formula  case  theory  remark  out-of-plane electric field E_z inside the film (negative if antiparallel to P) [MV/cm]
orthorhombic (Pca2_1) Hf0.5Zr0.5O2(001) ferroelectric capacitor with Mo(110) electrodes at zero bias  8 cation planes thick, ordered alloy, bcc Mo strained to fit the film, abrupt single-domain model, polarization counted from cubic fluorite, with Mg in place of all the outermost cations and 1 O removed for each outermost cation at its top interface, polarized toward the top interface  PBEsol on r2SCAN+rVV10 geometries  not checked against measurements; the film became distorted at an interface  3.8
a shorted capacitor of polar (Pca21) Hf0.5Zr0.5O2 (001) between W(110) electrodes  10 cation planes thick, ordered alloy, bcc W strained to fit the film, abrupt single-domain model, polarization counted from cubic fluorite  PBEsol on r2SCAN+rVV10 geometries  not checked against measurements  2.0
orthorhombic (Pca2_1) ZrO2(001) ferroelectric capacitor with Ti-terminated TiN(111) electrodes at zero bias  8 cation planes thick, rock-salt TiN strained to fit the film, abrupt single-domain model, polarization counted from cubic fluorite, with 1 O added for each outermost cation at its top interface, polarized away from the top interface  r2SCAN+rVV10  not checked against measurements  -4.3
tetragonal KNbO3(001) thin film (space group P4mm) with vanadium (001) top and bottom electrodes shorted together  17 cation planes thick, ending in KO, bcc V strained to fit the film, started as one domain, polarity named as it started  LDA on r2SCAN+rVV10 geometries  not checked against measurements; the electrode is strained by up to 5.8%; the film split into two opposed domains, so its polarization and field are only means; sensitive to the k-mesh; carriers spilled into the film in r2SCAN+rVV10, so barriers and fields reflect a pinned band edge, not the interface; rough, as the potential in the film isn't linear  0.0
metal–ferroelectric–metal stack (P4mm BaTiO3 (001) film, RhAl (001) electrodes with Rh termination, short-circuited)  monodomain ferroelectric of 17 cation planes with BaO terminations, CsCl-type RhAl epitaxially strained to it, atomically sharp interfaces  PBEsol in Quantum ESPRESSO on r2SCAN+rVV10 geometries  not checked against measurements; the electrode is strained by up to 5.7%  0.4
a shorted capacitor of tetragonal (P4mm) PbTiO3 (001) between Cu(001) electrodes  16 cation planes thick, ending in TiO2 below and PbO above, fcc Cu strained to fit the film, abrupt single-domain model, polarized toward the top interface, reached by spontaneous reversal from the opposite polarity  r2SCAN+rVV10  not checked against measurements; the electrode is strained by up to 8.7%; a band edge is near the Fermi level in r2SCAN+rVV10, so carriers may spill into the film  -2.2
wurtzite ZnO(0001) capacitor with W-terminated WN(0001) electrodes under short-circuit boundary conditions  8 cation planes thick, NiAs-type WN strained to fit the film, single domain  LDA on r2SCAN+rVV10 geometries  not checked against measurements; an interface reacted; carriers spilled into the film in r2SCAN+rVV10, so barriers and fields reflect a pinned band edge, not the interface  -7.0
a shorted capacitor of polar (Pca21) HfO2 (001) between N-ended NbN(111) electrodes  8 cation planes thick, rock-salt NbN strained to fit the film, abrupt single-domain model, polarization counted from cubic fluorite  r2SCAN+rVV10  not checked against measurements; an electrode reconstructed  8.4